Simulation summary

r²SCAN+D3(BJ) gives SiS2-type BeI2 a lowest zone-center optical phonon frequency (negative if imaginary) of 42.35 cm⁻¹, an average lattice thermal conductivity at 300 K of 1.679 W/mK and a direction-averaged lattice contribution to the thermal conductivity at 300 K with every element isotopically pure of 1.679 W/mK. vdW-DF3-opt2 predicts that NaHf2N3 (P-3m1) (+0.5% biaxial strain in the (0001) plane) has a lowest zone-center optical phonon frequency (negative if imaginary) of 67.90 cm⁻¹. r²SCAN predicts that InAl2NP2 (I-4m2, tetragonal) has a lowest zone-center optical phonon frequency (negative if imaginary) of 86.59 cm⁻¹, an average lattice thermal conductivity at 300 K of 17.47 W/mK, a lattice thermal conductivity perpendicular to the c axis at 300 K of 21.75 W/mK and a direction-averaged lattice contribution to the thermal conductivity at 300 K with every element isotopically pure of 17.50 W/mK. EAM (force field) gives TaPt2 (Immm, orthorhombic) (P = 12 GPa) a lowest zone-center optical phonon frequency (negative if imaginary) of 80.77 cm⁻¹. PBEsol gives Ni2AgGa2 (P-3m1, trigonal) (keeping the Pt2AgGa2 lattice) a lowest zone-center optical phonon frequency (negative if imaginary) of 84.34 cm⁻¹. r²SCAN predicts that GdCuOSe (P4/nmm, tetragonal) (+1.5% strain applied along the [100] axis) has a lowest zone-center optical phonon frequency (negative if imaginary) of 52.20 cm⁻¹. HSE06 gives GaAlO3 (P21/m, monoclinic) a lowest zone-center optical phonon frequency (negative if imaginary) of 113.6 cm⁻¹. MACE-MPA-0 (machine-learned potential) gives LaSc2In (P4/mmm, tetragonal) (keeping the LaY2In lattice) a lowest zone-center optical phonon frequency (negative if imaginary) of 66.67 cm⁻¹.